{"formula": "ZrAuLi", "sg": "I4mm", "case": "on the lattice of ZrAuCu", "xc": "DFT-LDA", "remark": "doubtful: the average over energy may be far from the value at the Fermi level itself, and can even change the other way", "average DOS within approximately ±0.2 eV of the Fermi level [states/eV per atom]": 0.535}
{"formula": "LuScBiTe", "sg": "P1", "xc": "HSE", "calculated band gap [eV]": 0.00}